DFT results

ZrRhPdAl in I-4m2 / HSE06 (remark: doubtful: it includes the strain energy of another functional's geometry) / formation energy per atom: -1.1 eV per atom
Mg$_3$ZnSTe$_3$ in R3m, #160 / r²SCAN / formation energy per atom: -1.0 eV per atom
LuNi$_4$Au intermetallic in F$\bar{4}$3m, #216 / mBEEF / formation energy per atom: -0.4 eV per atom
Sr2ZnCd3Ge2Si2 in C2 / SG4 / formation energy per atom: -0.3 eV per atom
Ba$_2$AuCu intermetallic in Fm$\bar{3}$m, #225 / SevenNet-l3i5 (machine-learned potential) / formation energy per atom: -0.3 eV per atom
Rb$_2$SrCd$_2$S$_4$ (rubidium strontium cadmium sulfide) in C2/m, #12 / r2SCAN+D3(BJ) / formation energy per atom: -1.5 eV per atom
AgCuSn intermetallic in P$\bar{6}$m2, #187 / SevenNet-0 (machine-learned potential) / formation energy per atom: 0.1 eV per atom
ZnPdCuSn intermetallic in I$\bar{4}$m2, #119 / r2SCAN+SOC / formation energy per atom: -0.2 eV per atom
Co$_2$MoSi$_3$ (cobalt molybdenum silicide) in P$\bar{4}$m2, #115 / PBEsol / formation energy per atom: -0.5 eV per atom
GaAl$_3$N$_3$As in Amm2, #38 / LDA (remark: doubtful: it includes the strain energy of another functional's geometry) / formation energy per atom: -1.0 eV per atom
Ba$_2$SrPbSe$_4$ (barium strontium lead selenide) in P2/m, #10 / PBEsol / formation energy per atom: -1.7 eV per atom
BaSr3Cu2O4Se2 in I4mm / LDA (remark: doubtful: it includes the strain energy of another functional's geometry) / formation energy per atom: -2.2 eV per atom
SrCaMg$_4$Al$_2$Sn$_2$ in Amm2, #38 / HSE06 / formation energy per atom: -0.3 eV per atom
HfTi$_2$C (hafnium titanium carbide) in Cmmm, #65 / r²SCAN / formation energy per atom: -0.5 eV per atom
In$_4$NSb$_2$As in Cm, #8 / HSE06 / formation energy per atom: 0.0 eV per atom
InSiS$_3$ in P$\bar{3}$1m, #162 / LDA / formation energy per atom: -0.7 eV per atom
ScInO$_3$ (scandium indium oxide) in R$\bar{3}$, #148 / SCAN (remark: doubtful: it includes the strain energy of another functional's geometry) / formation energy per atom: -2.9 eV per atom
Ba4MgZn in P4/mmm / PBEsol / formation energy per atom: -0.1 eV per atom
MgBePb$_2$P$_4$ (magnesium beryllium lead phosphide) in I$\bar{4}$, #82 / r²SCAN / formation energy per atom: -0.1 eV per atom
Rb$_3$Ag$_3$Sb$_2$ (rubidium silver antimonide) in R$\bar{3}$m, #166 / rev-vdW-DF2 / formation energy per atom: -0.3 eV per atom
hexagonal ZrO / LDA / formation energy per atom: -3.1 eV per atom
TiV$_2$O$_4$ (titanium vanadium oxide) in Imma, #74 / PBEsol / formation energy per atom: -2.4 eV per atom
CsRbKAt3 in C2/m / r2SCAN+SOC (remark: doubtful: it includes the strain energy of another functional's geometry) / formation energy per atom: -1.4 eV per atom
TaN in P-62m / PBEsol / formation energy per atom: -1.3 eV per atom [observed: TaN (hexagonal): formation enthalpy = -1.3 eV/atom (298 K)]
LaYAuZn intermetallic in F$\bar{4}$3m, #216 / r²SCAN / formation energy per atom: -0.6 eV per atom
ZnCN2 in R-3m / PET-MAD-S 1.6 (machine-learned potential) / formation energy per atom: -0.2 eV per atom
Sn$_2$PbSi$_5$ (tin lead silicide) in Cmm2, #35 / SCAN / formation energy per atom: 0.2 eV per atom
Mg$_4$Zn$_4$S$_5$Se$_3$ in R3m, #160 / PET-OMAD-S (machine-learned potential) / formation energy per atom: -1.0 eV per atom
MoNi6In in P4/mmm / SCAN (remark: doubtful: it includes the strain energy of another functional's geometry) / formation energy per atom: 0.0 eV per atom
BeZn2Te3 in Imm2 / GAM / formation energy per atom: -0.1 eV per atom
In2Ga2Al3N7 in R3m / PBEsol / formation energy per atom: -0.7 eV per atom
CuAu-ordered AgInSe$_2$ / HSE06 / formation energy per atom: -0.5 eV per atom [observed: AgInSe2 (I-42d): formation enthalpy = -0.6265 eV/atom]